Calculated properties

1. Rb₃Cu₃As₂(0001) surface (space group R-3m), atoms: as cut: r2SCAN+rVV10 IE (semilocal DFT) 1.71 eV, EA (semi-local DFT) 0.12 eV
2. Th2(CN2)N2 (space group P-3m1): r²SCAN formation energy from the elements -1.47 eV per atom
3. Cs₅GdO₄ (space group Cm): r²SCAN formation energy from the elements -1.80 eV per atom
4. BiICl₂ (space group P-1): vdW-DF3-opt2 formation energy from the elements -0.90 eV per atom
5. L12 Ni₃Si(111) surface: RPBE C adsorption energy (RPBE) 2.76 eV, O adsorption energy (RPBE) 0.22 eV, RPBE adsorption energy difference E_ads(C) − E_ads(O) 2.54 eV
6. kyawthuite (BiSbO4) (space group C2/c): r²SCAN ρ_calc 8.31 g/cm^3, E_hull (compound itself excluded from the hull) -73 meV atom⁻¹, atomization energy per atom 4.21 eV per atom
7. α-LaS₂: r²SCAN net magnetization 0.00 μ_B/atom
8. Ca₄Bi₂Te (space group Pbam): r2SCAN+rVV10 formation energy from the elements -1.21 eV per atom